First-principles data

NH on Rh(111) / rev-vdW-DF2 / minimum adsorbate–surface N–Rh distance: 1.97 angstrom / d_N–H of the adsorbed species: 1.03 angstrom